wurtzite AlN (P63mc), B on Al's site next to a vacancy of Al, charge -2, spin 1/2, about C1 symmetry, nucleus: Al with 4 N at 1.87 to 1.92 Å, 4.29 Å from the atom with the most spin by DD-PBE0 on HSE06 geometries (remark: the isotropic part lacks core polarization) => a_iso(²⁷Al) 15.7 MHz, axial part b of the aluminum-27 hyperfine interaction (A∥ = A_iso + 2b) 2.55 MHz
α-aluminum oxide (R3̄c), point defect Feᵢ, charge 0, spin 1, about S6 symmetry, nucleus: Al with 6 O at 1.87 to 2.05 Å and 1 Fe at 2.13 Å, 2.13 Å from the atom with the most spin, mean of 2 alike by PBEsol on HSE06 geometries (remark: the isotropic part lacks core polarization) => a_iso(²⁷Al) -50.2 MHz, axial part b of the aluminum-27 hyperfine interaction (A∥ = A_iso + 2b) 0.79 MHz